DFT results

According to DFT-r2SCAN, Al-site Cu at the commensurate RuAl(110)/TiN(111) heterointerface, N-terminated on the TiN side (one solute atom per 1.64 nm², matched at 13:21 surface cells, rotated by 11.3°, TiN strained by 1.7% and -1.2%) (remark: this method missed its lab check; an idealized interface, with no sites tried inside the TiN; the host has moments that may be an artifact; may not be fully relaxed) has a Rice-Wang change in the work of separation per solute atom (negative if embrittling) (solute on the TiN fracture surface) of 0.95 eV and a change in the work of separation per area (solute on the TiN fracture surface) of 0.09 J/m².
At the r2SCAN+rVV10//rev-vdW-DF2 level, Ir(MeCp)(chd) adsorbed on Ir(211) precovered with 7.7 NH per nm² (1.82 nm² cell, chd: 1,3-cyclohexadiene) (remark: a rough estimate, and no saddle; the path's top lies elsewhere) shows an energy to press the molecule through the layer, relative to the gas of 0.36 eV.
According to rev-vdW-DF2, the reaction Cu(hfac)(vtms)* → Cu(vtms)* + hfac* on Al-terminated θ-CuAl2(001) precovered with 13.7 H per nm² (1.83 nm² cell, hfac: hexafluoroacetylacetonate, vtms: vinyltrimethylsilane, SiC5H12) (remark: this method missed its lab check on clean surfaces' barriers; the surface itself rearranges; the layer rearranges into a higher form than its reference, and a lower one may exist; may include a further rebuilding of the surface; it binds differently on the clean surface) has an energy of the transition state less that on the clean surface, both relative to the gas of 0.59 eV.
According to r2SCAN ΔSCF on r2SCAN+rVV10 geometries, a Si atom (bonded to H and 3 N) of intact adsorbed SiH(NMe2)3 on bare (110) face of GaAs (coverage 0.74 per nm²) (remark: not checked against measurements) has a core-level Si 2p3/2 binding-energy shift (relative to Si bonded to H and 3 N in gaseous SiH(NMe2)3) of 0.59 eV, an initial-state part of the Si 2p3/2 shift (relative to Si bonded to H and 3 N in gaseous SiH(NMe2)3) of 1.88 eV and a final-state (screening) part of the Si 2p3/2 shift (relative to Si bonded to H and 3 N in gaseous SiH(NMe2)3) of -1.29 eV.
According to RPBE//rev-vdW-DF2, SiH<sub>3</sub>Cl(a) → SiH<sub>2</sub>Cl(a) + H(a) on Si-terminated TaSi<sub>2</sub>(10-12) predosed to a coverage of 15.7 F atoms/nm² (1.53 nm² cell) (remark: the layer has a lower arrangement that the search missed; the surface itself rearranges; counts from the reactant's rearranged layer; the top may be too high, as its layer is in a higher form than the reactant's; the search may have missed a lower arrangement of the layer; may include a further rebuilding of the surface; the saddle is mainly another motion than the bond's breaking; it binds differently on the clean surface) has an energy of the transition state less that on the clean surface, both relative to the gas of 1.70 eV.
According to HSE06 on r2SCAN geometries, an O atom (bonded to 3 In and 1 Zn; 3.76 Å from the defect) (the lower in coupling of 2 such) at interstitial H (charge -1; as a hydroxyl; nearest metals Zn at 2.3 Å, Zn at 2.4 Å, Ga at 2.7 Å, Zn at 2.9 Å and Ga at 3.0 Å) in amorphous In-Ga-Zn oxide (In:Ga:Zn = 2:1:3) (remark: such values missed their lab check; a learned potential made the glass; it may ionize in a larger cell; metals trap two of the electrons, and in HSE06 such forms are almost never as stable as charge +1) has a quadrupole coupling C_Q of ¹⁷O of 2.47 MHz.
According to r2SCAN+rVV10, an antiparallel bilayer of GaSe-type AlS on HfS2 in AbC CbbC stacking (sites lettered from the bottom, anions in capitals, strained to a common lattice) (remark: not checked against measurements) has an energy relative to AbC AccA stacking of 63.74 meV per unit cell, an interlayer spacing between the facing atomic planes of 3.691 Å and an electrostatic potential step (vacuum above minus below) of 118.9 mV.
At the DFT-r2SCAN level, an O vacancy holding one H (charge 0; as H on metal; the missing O was bonded to 4 Ga; nearest metals Ga at 1.7 Å, Ga at 2.2 Å, Ga at 2.2 Å, Ga at 2.3 Å and Ga at 3.4 Å) in amorphous Ga2O3 (remark: not checked against measurements; a learned potential made the glass; this form is never the stable one in HSE06) shows a standard deviation of the whole ESR pattern from In, Ga and H hyperfine splittings of 195.0 mT, a standard deviation of the whole ESR pattern from In, Ga and H hyperfine splittings (without the nucleus that adds most) of 10.0 mT and a participation ratio of the spin (as a share of a cell of about 180 atoms) of 0.020.